1. CoScHf (space group Ima2, #46): optB88-vdW (remark: doubtful: it includes the strain energy of another functional's geometry) ΔE_mix vs. I4/mcm Sc2Co and I4/mcm Hf2Co 23.44 meV per atom
2. Ga3AlAs3Bi (space group R3m, #160): r2SCAN (remark: without LO-TO splitting) highest optical phonon frequency at Γ 332 cm-1
3. Pb2OFBr (space group Cmme, #67): SevenNet-0+D3(BJ) (machine-learned potential) mean atomic volume 21.8 Å3/atom
4. K2Li2HfSe4 (space group C2/m): PBEsol (remark: doubtful) hole effective mass mh* harmonically averaged over directions 0.501 mₑ